First-principles data

At the DFT-PBEsol level, ZrMg4GeO8 in I-4 (remark: doubtful) shows a hole effective mass mh* harmonically averaged over directions of 2.972 mₑ.
According to DFT (LDA), SnK4SiO6 in P2_1/m (remark: doubtful) has a hole effective mass mh* harmonically averaged over directions of 1.942 mₑ.
According to PBE+D3(BJ), a sheet of silver gallium bromide AgGaBr4 in C2/m (2 layers) has a hole effective mass mh* harmonically averaged over directions of 0.952 mₑ.
According to DFT (LDA), Sn2SiGeO8 in Immm has a hole effective mass mh* harmonically averaged over directions of 1.295 mₑ, a shear modulus (VRH average) of 120.7 GPa, an isotropic Young's modulus in the Voigt–Reuss–Hill (VRH) scheme of 310.5 GPa, a highest zone-center phonon frequency of the computed cell of 822.6 cm^-1 and a mixing energy relative to SnGeO4 and SnSiO4 in the Cmmm structure of 2.603 meV/atom.
At the PBE+D3(BJ) level, WMo2S3Se3 in Cm shows a hole effective mass mh* harmonically averaged over directions of 0.766 mₑ.
At the PBE+D3(BJ) level, a sheet of Sb6STe8 in C2/m (2 layers) (remark: doubtful) shows a hole effective mass mh* harmonically averaged over directions of 0.218 mₑ.
According to DFT-r2SCAN, Ga3Al2As4Sb in Imm2 has a hole effective mass mh* harmonically averaged over directions of 0.146 mₑ.
According to r2SCAN+rVV10, the indium gallium phosphide In3Ga2P5 in I-4m2 has a hole effective mass mh* harmonically averaged over directions of 0.194 mₑ, a shear modulus (VRH average) of 40.83 GPa, an isotropic Young's modulus in the Voigt–Reuss–Hill (VRH) scheme of 104.1 GPa, a single-crystal elastic constant C11 of 139.4 GPa, a single-crystal elastic constant C12 of 31.48 GPa and a single-crystal elastic constant C13 of 59.08 GPa.
According to SCAN, SnZr3Si4S2O14 in Pm (remark: doubtful) has a hole effective mass mh* harmonically averaged over directions of 1.533 mₑ.
According to DFT (LDA), the indium aluminum oxide InAlO3 in C2/m (remark: doubtful) has a hole effective mass mh* harmonically averaged over directions of 3.762 mₑ.
At the r2SCAN+D3(BJ) level, Al2In2As2SbP in Pm (remark: doubtful) shows a hole effective mass mh* harmonically averaged over directions of 0.372 mₑ.
At the DFT-r2SCAN level, BiSc3O4Se2 in Amm2 shows a hole effective mass mh* harmonically averaged over directions of 0.721 mₑ.
According to DFT (LDA), a sheet of β-GaSe (3 layers) has a hole effective mass mh* harmonically averaged over directions of 2.776 mₑ.
At the DFT-r2SCAN level, Zn3Hg2S4Se in R3m shows a hole effective mass mh* harmonically averaged over directions of 0.320 mₑ.
At the PBE+D3(BJ) level, PbF4 in I4/mmm (remark: doubtful) shows a hole effective mass mh* harmonically averaged over directions of 3.503 mₑ.
At the PBE+D3(BJ) level, a sheet of PbSiCS in R3m (1 layer) shows a hole effective mass mh* harmonically averaged over directions of 0.451 mₑ.
At the DFT (LDA) level, CdH2O2 in P-3m1 shows a hole effective mass mh* harmonically averaged over directions of 1.097 mₑ.
According to PBE+D3(BJ), β-V2O5 has a hole effective mass mh* harmonically averaged over directions of 2.767 mₑ.
At the DFT (LDA) level, a sheet of In3GaSe3S in Cm (2 layers) shows a hole effective mass mh* harmonically averaged over directions of 2.284 mₑ.
According to WC, the magnesium cadmium zinc sulfide Mg2CdZnS4 in Pm has a hole effective mass mh* harmonically averaged over directions of 0.639 mₑ.
At the DFT-r2SCAN level, Sn2GeSeTe2 in P3m1 shows a hole effective mass mh* harmonically averaged over directions of 0.248 mₑ.
At the r2SCAN+rVV10 level, GeBi2Se2Te2 in R3m shows a hole effective mass mh* harmonically averaged over directions of 0.850 mₑ.
At the PBE+D3(BJ) level, the zirconium molybdenum oxide ZrMo2O8 in P-3m1 (remark: doubtful) shows a hole effective mass mh* harmonically averaged over directions of 3.171 mₑ.
At the PBE+D3(BJ) level, a sheet of 1T-HfSe2 in P-3m1 (3 layers) (remark: doubtful) shows a hole effective mass mh* harmonically averaged over directions of 0.179 mₑ.